DFT results

According to HISS, Mg5CdZn4Sn2 intermetallic in I4/mmm (remark: doubtful: the cell and its end members may not have kept one structure) has a mixing energy relative to Mg3Zn2Sn and Cd3Zn2Sn in the P4/mmm structure of -5.316 meV atom⁻¹.